DFT results

crystal & symmetry & system & functional & remark & result \\
\hline
hexagonal NaZn$_4$Sb$_3$ & #194 & at the r2SCAN equilibrium geometry & LAK & its Fermi surface is small, so slight doping could change this greatly; it has a gap, or nearly one, in some functional, so may be no metal & ballistic conductance per area (across the (0001) plane) 0.00607 ×10¹⁵ S/m²; ballistic conductance per area (across the (10-10) plane) 0.0181 ×10¹⁵ S/m²; ballistic conductance per area (across the (11-20) plane) 0.0184 ×10¹⁵ S/m²; ballistic conductance per area (across the (10-11) plane) 0.0179 ×10¹⁵ S/m² \\
MeSH adsorbed on bare RuO2(110) & - & coverage 0.85 per nm², intact & rev-vdW-DF2 & the same calculation in r2SCAN+rVV10 missed its lab check; at best metastable, as a reacted form is lower in r2SCAN+rVV10 & adsorption energy (negative if bound) -1.72 eV \\
monoclinic (P21/c) ZrO2 with Pb on 6.25% of the cation sites and compensating vacancies on 3.12% of the O sites & - & stress-free, one quasi-random Zr30Pb2O62 cell & HSE06 on r2SCAN+rVV10 geometries & not checked against measurements & highest filled level relative to the polar Pca21 phase's (aligned at the anions) -0.03 eV; lowest empty level relative to the polar Pca21 phase's (aligned at the anions) 0.01 eV \\
bond cleavage in P2* to give 2 P* at the tetragonal MoSi$_2$(112) surface terminated by Si atoms & - & - & harmonic transition-state theory on optB88-vdW//rev-vdW-DF2 & the same calculation in rev-vdW-DF2 missed its lab check on barriers; the surface itself rearranges & log10 of the forward rate constant in s⁻¹ (200 °C) 8.6; log10 of the forward rate constant in s⁻¹ (300 °C) 9.4; log10 of the forward rate constant in s⁻¹ (400 °C) 9.9; log10 of the backward rate constant in s⁻¹ (300 °C, per site at unit coverages) 7.2 \\